Ag₂Zn₂InGaS₆ (P1) by hybrid DFT (HSE06) (remark: doubtful: it includes the strain energy of another functional's geometry) -> energy of mixing ΔE_mix (reference states: AgZnGaS₃ and AgZnInS₃, both in space group Cm) 1.768 meV atom⁻¹